DFT results

When LaNiP [P63/mmc] is calculated with DFT (r2SCAN), the ΔHf is -1.26 eV atom⁻¹.

When cubic hafnium zinc nitride (Hf₃Zn₃N) [Fd3̄m] is calculated with DFT (r2SCAN), the ΔHf is -0.80 eV atom⁻¹.